| Formula | Space group | Case | Functional | Remark | Result |
|---|---|---|---|---|---|
| (100)-oriented C5Hf4Ti surface | I4/m | d_slab = 3.6 Å | DFT (PBEsol) | doubtful | density of states within about 0.2 eV of the Fermi level 0.290 states/eV per atom |
| Co3Ni5 | Cmmm | Al_Ni center (site 3 of 3), 1-in-20 replacement | r2SCAN meta-GGA | doubtful: it includes the strain energy of another functional's geometry | substitution energy -0.8 eV |
| AlMn2Si | - | (100) slab, film thickness ~8 Å, plane indexed on the ordered lattice, Zn replacing the outermost Al atoms | PBEsol+DMFT | - | largest lasting moment of a d shell in the paramagnet 2.707 μB; largest instantaneous moment of a d shell 3.041 μB |
| HfP2S6 | Fdd2 | Ge_P center, 1-in-8 replacement | PET-MAD-S 1.6 (machine-learned potential) | - | substitution energy 0.6 eV |